First-principles data

formula, symmetry, method, remark, result
Cu2ZnGeTe3S(010), Cm, r2SCAN meta-GGA, "on (010), next to Cu", H2 dissociation barrier relative to the adsorbed molecule at the r2SCAN level 0.80 eV; activation barrier E_a for dissociative adsorption of H2(g) calculated with the r2SCAN functional 0.724 eV; r²SCAN transition state energy for dissociative chemisorption of H2 0.72 eV
ZrGe2(021), Cmcm, r2SCAN meta-GGA, "on (021), next to Ge and Zr", H2 dissociation barrier relative to the adsorbed molecule at the r2SCAN level 0.45 eV; activation barrier E_a for dissociative adsorption of H2(g) calculated with the r2SCAN functional 0.342 eV; r²SCAN co-adsorption energy of adjacent H2 fragments -0.21 eV; r²SCAN transition state energy for dissociative chemisorption of H2 0.34 eV